DFT results

crystal, symmetry, theory, remark, ionic part of the EO coefficient r12 [pm/V], ionic part of the EO coefficient r32 [pm/V], ionic part of the EO coefficient r43 [pm/V], ionic part of the EO coefficient r61 [pm/V], ionic part of the EO coefficient r63 [pm/V], ionic part of the EO coefficient r52 [pm/V]
monoclinic Ag2Ga2Se3S, "C2, no. 5", r²SCAN, signs depend on the cell's orientation, 0.96, -1.35, -1.36, 0.69, -0.71, -0.59